the reaction TiI4(g) + 4 SiH2I2(g) → TiSi2(s) + 2 SiI2(g) + 8 HI(g) by r²SCAN+rVV10//rev-vdW-DF2 (remark: this method missed its lab check, putting depositions too far uphill) -> electronic reaction energy 8.72 eV, reaction free energy with each gas at 1 bar (200 °C) 5.24 eV, reaction free energy with each gas at 1 bar (300 °C) 4.60 eV, reaction free energy with each gas at 1 bar (400 °C) 3.96 eV
reaction Rh(acac)(CO)2(g) + 27/2 O3(g) → Rh(s) + 7 CO2(g) + 27/2 O2(g) + 7/2 H2O(g), acac: acetylacetonate by rev-vdW-DF2 (remark: this method missed its lab check, putting depositions too far uphill) -> electronic reaction energy -46.31 eV, reaction free energy with each gas at 1 bar (200 °C) -52.42 eV, reaction free energy with each gas at 1 bar (300 °C) -53.73 eV, reaction free energy with each gas at 1 bar (400 °C) -55.01 eV
the reaction Ir(MeCp)(cod)(g) + 14 HCOOH(g) → Ir(s) + 28 CO(g) + 47/2 H2(g), cod: 1,5-cyclooctadiene by RPBE//rev-vdW-DF2 (remark: this method missed its lab check, putting depositions too far uphill) -> electronic reaction energy 29.36 eV, reaction free energy with each gas at 1 bar (200 °C) -1.16 eV, reaction free energy with each gas at 1 bar (300 °C) -6.24 eV, reaction free energy with each gas at 1 bar (400 °C) -11.36 eV
the reaction MoH2Cp2(g) + 10 HCOOH(g) → Mo(s) + 20 CO(g) + 16 H2(g) by RPBE//rev-vdW-DF2 (remark: this method missed its lab check, putting depositions too far uphill) -> electronic reaction energy 19.89 eV, reaction free energy with each gas at 1 bar (200 °C) -0.77 eV, reaction free energy with each gas at 1 bar (300 °C) -4.24 eV, reaction free energy with each gas at 1 bar (400 °C) -7.73 eV
reaction Ru(Me-amd)2(CO)2(g) + 7/2 CH3OH(g) → Ru(s) + 11/2 CO(g) + 2 N2(g) + 8 CH4(g), Me-amd: N,N'-dimethylacetamidinate by optB88-vdW//rev-vdW-DF2 (remark: this method missed its lab check, putting depositions too far uphill) -> electronic reaction energy 0.86 eV, reaction free energy with each gas at 1 bar (200 °C) -7.35 eV, reaction free energy with each gas at 1 bar (300 °C) -8.84 eV, reaction free energy with each gas at 1 bar (400 °C) -10.31 eV
reaction Ir(C2H4)2Cp(g) + 3/2 Al(CH3)2Cl(g) → IrAl(s) + 1/2 AlCl3(g) + CpH(g) + 2 C2H4(g) + 3/2 C2H2(g) + 5/2 H2(g) by rev-vdW-DF2 (remark: this method missed its lab check, putting depositions too far uphill) -> electronic reaction energy 3.10 eV, reaction free energy with each gas at 1 bar (200 °C) -0.50 eV, reaction free energy with each gas at 1 bar (300 °C) -1.12 eV, reaction free energy with each gas at 1 bar (400 °C) -1.74 eV
the reaction Rh(acac)(CO)2(g) + 1/2 [Al(N(CH3)2)3]2(g) → RhAl(s) + CH3CCC(CH3)O(g) + 1/2 HN(CH3)2(g) + 5/2 CH3NCH2(g) + 2 CO(g) + 1/2 H2(g) + H2O(g), acac: acetylacetonate by rev-vdW-DF2 (remark: this method missed its lab check, putting depositions too far uphill) -> electronic reaction energy 5.78 eV, reaction free energy with each gas at 1 bar (200 °C) 0.55 eV, reaction free energy with each gas at 1 bar (300 °C) -0.43 eV, reaction free energy with each gas at 1 bar (400 °C) -1.40 eV
reaction 1/2 [CoCl2]2(g) + 6 SiH2I2(g) → CoSi2(s) + 3 SiI4(g) + SiCl2(g) + 6 H2(g) by optB88-vdW//rev-vdW-DF2 (remark: this method missed its lab check, putting depositions too far uphill) -> electronic reaction energy -2.28 eV, reaction free energy with each gas at 1 bar (200 °C) -3.66 eV, reaction free energy with each gas at 1 bar (300 °C) -3.90 eV, reaction free energy with each gas at 1 bar (400 °C) -4.16 eV
reaction Ru(acac)3(g) + Al(CH3)3(g) → RuAl(s) + Hacac(g) + 3/2 CH3CCC(CH3)O(g) + CH3CHO(g) + 3/2 CO(g) + 1/2 H2(g) + 2 CH4(g), Hacac: acetylacetone (enol), acac: acetylacetonate by rev-vdW-DF2 (remark: this method missed its lab check, putting depositions too far uphill) -> electronic reaction energy 2.84 eV, reaction free energy with each gas at 1 bar (200 °C) -1.68 eV, reaction free energy with each gas at 1 bar (300 °C) -2.53 eV, reaction free energy with each gas at 1 bar (400 °C) -3.37 eV
reaction 2 Ir(Me-amd)(CO)2(g) + 11 AlH3(N(CH3)3)(g) → Ir2Al9(s) + 2 AlH2(Me-amd)(g) + 11 N(CH3)3(g) + 4 CO(g) + 29/2 H2(g), Me-amd: N,N'-dimethylacetamidinate by r²SCAN+rVV10//rev-vdW-DF2 (remark: this method missed its lab check, putting depositions too far uphill) -> electronic reaction energy -4.38 eV, reaction free energy with each gas at 1 bar (200 °C) -16.09 eV, reaction free energy with each gas at 1 bar (300 °C) -18.32 eV, reaction free energy with each gas at 1 bar (400 °C) -20.58 eV